Calculated properties

According to r²SCAN, Ba4GaO8Sb in Cmmm, orthorhombic has a B/G ratio of 2.04, a speed of longitudinal sound waves of 5.02 km s⁻¹, a transverse wave speed cT of 2.73 km s⁻¹, an average sound speed v_avg of 3.05 km s⁻¹, a Debye temperature TD of 362 K and a κ_min of 0.93 W/(m·K).

According to r²SCAN+rVV10, BaBi2Sc2 in I4/mmm, tetragonal has a Bi 6p electron count per atom (filled states) of 4.3 and an occupied Bi 6p band center relative to the Fermi level of -2.59 eV.

At the r²SCAN level, Cu6Sb2Sr in P4/mmm, tetragonal shows a real part of the dielectric constant at a wavelength of 633 nm of -3.5 and an imaginary part of the dielectric constant at a wavelength of 633 nm of 12.

At the r²SCAN+rVV10 level, C6H20N2O9Pt in P-1 shows a calculated band gap Eg of 3.24 eV.

According to r²SCAN + spin-orbit coupling, B5H2Li3O10 in P41212, tetragonal has a valence-band spin splitting Δv of 1 meV and a spin-splitting energy ΔE (CB) of 0.00 meV.

At the r²SCAN level, TlAg2AsO4 in I-42m shows a me* (∥ ab) of 0.61 m_0 and an effective mass of electrons along the crystallographic c axis of 0.57 m_0.

According to r²SCAN, BaIrZn3 in Imma, orthorhombic has an unscreened plasma frequency of 3.42 eV, an RMS Fermi velocity of 5.27 ×10⁵ m/s, a ρ·λ of 24.0 ×10⁻¹⁶ Ω m², a minimum plasma energy ħω_p of 2.99 eV, a maximum Drude plasma frequency of 4.01 eV and a ρλ product along the best axis of 17.5 ×10⁻¹⁶ Ω m².

At the r²SCAN level, Hf6Ga2Al in P-62m shows an average interband contribution to Im(ε) in the 800–2500 nm range of 29.

According to r²SCAN+rVV10, Br6CsLiZn2 in C2/c, monoclinic has an average QTAIM charge of Cs of 0.87 e, an average QTAIM charge of Li of 0.90 e, an average QTAIM charge of Zn of 1.03 e and an average QTAIM charge of Br of -0.64 e.

At the r²SCAN+rVV10 shifted to the HSE06 gap level, Rb2Li2PuSe4 in C2/m shows a calculated absorption onset relative to the band gap of 0.24 eV, a direct optical absorption onset E_onset at 10 μm⁻¹ of 2.17 eV, an absorption coefficient at 589 nm from direct transitions of 6.5 per μm and a maximum theoretical PV efficiency for a 0.5-micrometer-thick absorber (direct absorption only) of 24.1 %.

According to r²SCAN, Al2GaV5 in I4/mmm, tetragonal has an EFG Vzz (Ga) of -0.96 ×10²¹ V/m², an EFG asymmetry parameter η at the Ga site of 0.00, a magnitude of the Ga quadrupole coupling constant of 3.99 MHz, a highest-frequency Ga NQR line of 1.99 MHz, an EFG Vzz (Al) of -1.98 ×10²¹ V/m² and an EFG asymmetry parameter η at the Al site of 0.00.

According to r²SCAN, AgAuCa in C2/m, monoclinic has a 11 component of the elastic stiffness tensor in Voigt notation of 97.5 GPa, a 12 component of the elastic stiffness tensor in Voigt notation of 57.5 GPa, a 13 component of the elastic stiffness tensor in Voigt notation of 51.8 GPa, a 22 component of the elastic stiffness tensor in Voigt notation of 101 GPa, a 23 component of the elastic stiffness tensor in Voigt notation of 66.1 GPa and a 33 component of the elastic stiffness tensor in Voigt notation of 68.9 GPa.

According to r²SCAN+U, CaV2O4 in Fddd has an E_hull of 77 meV per atom and a density of 4.07 g cm⁻³.

According to r²SCAN, DyHg2 in P6/mmm, hexagonal has a product of resistivity and electron mean free path along the least favourable axis of 17.1 ×10⁻¹⁶ Ω m² and a spin polarization P of the electric current of 10 %.

According to HSE06, CeCu2LaO2Se2 in P4mm, tetragonal has a calculated band gap Eg of 2.63 eV.

According to r²SCAN, Ru-99 Moessbauer spectrometry of Cr2Pt9Ru in P4/mmm, tetragonal has an isomeric shift of ruthenium referred to Ru metal of -0.44 mm/s.

At the r²SCAN+rVV10 level, C8H18Cu3N12O6S2 in P-1 shows an E_hull of 371 meV per atom, an E_coh of 4.17 eV per atom and a density of 1.99 g cm⁻³.

At the r²SCAN+U level, Co2O5Sr2 in Pm, monoclinic shows a spin polarization at the Fermi level of 75 %.

At the r²SCAN+U+rVV10 level, Cs2KFeCl6 in Fm-3m shows a NN Fe–Cl separation of 2.39 angstrom, a NN K–Cl separation of 2.93 angstrom and a NN Cs–Cl separation of 3.77 angstrom.

According to r²SCAN, CsCl-type GdCd in Pm-3m has an unscreened plasma frequency of 4.11 eV, an RMS Fermi velocity of 5.56 ×10⁵ m/s, a ρ·λ of 17.5 ×10⁻¹⁶ Ω m² and a spin polarization P of the electric current of -47 %.

According to r²SCAN, AgF8Na2Tc in Cmmm, orthorhombic has a formation energy of -2.41 eV per atom.

At the r²SCAN+rVV10 level, CdCl5K3 in I4/mcm, tetragonal shows a volume per atom of 27.9 A^3/atom.

According to HSE06, Sr2Bi4Ti5O18 in P1 has a calculated direct band gap of 3.94 eV, a calculated electronic band gap Eg with SOC included of 3.56 eV and a calculated minimum direct band gap with spin-orbit coupling of 3.58 eV.

At the r²SCAN level, CuMg3Y3Zn2 in P-62m, hexagonal shows an abs. cross section per particle volume (small sphere in water, 400–700 nm) of 24 μm²/μm³ and an abs. cross section per particle volume (small sphere in water, 700–1350 nm) of 5.4 μm²/μm³.

According to r²SCAN, Ge4Ho4InNi2 in C2/m, monoclinic has a mean Bader basin volume V_Bader of Ho of 16.6 Å3, a mean Bader basin volume V_Bader of Ni of 15.3 Å3, a mean Bader basin volume V_Bader of In of 27.1 Å3 and a mean Bader basin volume V_Bader of Ge of 22.3 Å3.

According to r²SCAN, Co4Ga2Sc3 in C2/m, monoclinic has a formation energy of -0.31 eV per atom.

At the r²SCAN level, InLaNi in C2/m, monoclinic shows an absorptive part of the interband relative permittivity at 0.5 eV of 43, an absorptive part of the interband relative permittivity at 0.75 eV of 37, an absorptive part of the interband relative permittivity at 1 eV of 29, an absorptive part of the interband relative permittivity at 1.25 eV of 27, an absorptive part of the interband relative permittivity at 1.5 eV of 23 and an absorptive part of the interband relative permittivity at 2 eV of 19.

At the r²SCAN level, O14P5Pr in P21/c, monoclinic shows a formation energy of -2.53 eV per atom.

At the r²SCAN level, Cs2F6Ge in Fm-3m, cubic shows an EFG Vzz (Cs) of 0.00 ×10²¹ V/m², an EFG Vzz (Ge) of 0.00 ×10²¹ V/m², an EFG Vzz (F) of 12.7 ×10²¹ V/m² and an EFG asymmetry parameter η at the F site of 0.00.

According to r²SCAN+rVV10, MnSb2Te4 in C2/m, monoclinic has a calculated direct band gap of 0.78 eV and a calculated electronic band gap Eg with SOC included of 0.64 eV.

At the r²SCAN+rVV10 level, CaI6Sn2 in R-3m, rhombohedral shows a hole eff. mass (ab plane) of 3.2 m_0 and a hole mass parallel to the c-axis of 4.2 m_0.

At the r²SCAN level, Mn3Nb4Ru in Pmmm, orthorhombic shows an absorptive part of the interband relative permittivity at 3 eV of 28 and an absorptive part of the interband relative permittivity at 5 eV of 18.